DFT results

According to BEEF-vdW, Ni2Pt3Co2 [R3m, rhombohedral] has a total magnetic moment per atom of 0.82 Bohr magnetons per atom.